4H-SnS2, point defect Pt_Sn, substitution level 1/8 / DFT (r2SCAN) (remark: doubtful: it includes the strain energy of another functional's geometry) / substitution energy E_sub: 0.0 eV
InZn7Ca2 (C222), point defect Cd_Zn (site 3 of 5), substitution level 1/21 / DFT (PBEsol) / substitution energy E_sub: 0.0 eV
NiTeO (P4/nmm), point defect Pd_Ni, substitution level 1/8 / DFT (r2SCAN) / substitution energy E_sub: 0.5 eV
hcp Ti, point defect Fe_Ti, substitution level 1/36 / SevenNet-l3i5 (machine-learned potential) / substitution energy E_sub: -0.2 eV
CdAl4Sb4S (Cm), Bi substituting for Sb (site 2 of 4), 1 in 12 / DFT (PBEsol) / substitution energy E_sub: 0.5 eV
NbO-type MoN, point defect O_N, substitution level 1/12 / r²SCAN+rVV10 / substitution energy E_sub: -2.6 eV
Al3GaN3P (Cm), point defect Mg_Al (site 4 of 6), substitution level 1/18 / MS-B86bl (remark: doubtful: it includes the strain energy of another functional's geometry) / substitution energy E_sub: 0.6 eV
Sr2MgAu4In3 (C222), Pt substituting for Au (site 1 of 3), 1 in 12 / hybrid DFT (HSE06) / substitution energy E_sub: -0.6 eV
AlNb2TaB8 (P6/mmm), point defect S_B (site 2 of 2), substitution level 1/32 / PET-OMAD-S (machine-learned potential) / substitution energy E_sub: 3.6 eV
Al4Ta2Sc (I4/mmm), point defect Hf_Sc, substitution level 1/4 / DFT (PBEsol) / substitution energy E_sub: 0.2 eV
CoLaC2 (Amm2), point defect Rh_Co, substitution level 1/8 / DFT (PBEsol) / substitution energy E_sub: 0.0 eV
Ti3Sn (Pm-3m), Hf substituting for Sn, 1 in 8 / PET-OMat-S (machine-learned potential) / substitution energy E_sub: 1.4 eV
InSb-IV (Cmcm), point defect Ti_In (site 1 of 2), substitution level 1/12 / OFR2 (remark: doubtful: it includes the strain energy of another functional's geometry) / substitution energy E_sub: 0.3 eV
Al2Ni5Ge (C2/m), point defect As_Ge, substitution level 1/4 / r²SCAN+rVV10 (remark: doubtful: it includes the strain energy of another functional's geometry) / substitution energy E_sub: 0.4 eV
kesterite SnZnCu2S4, point defect Lu_Sn, substitution level 1/4 / hybrid DFT (HSE06) (remark: doubtful: it includes the strain energy of another functional's geometry) / substitution energy E_sub: -2.4 eV
CaCo2Si2N (I4/mmm), B substituting for N, 1 in 5 / hybrid DFT (HSE06) (remark: doubtful: it includes the strain energy of another functional's geometry) / substitution energy E_sub: 3.2 eV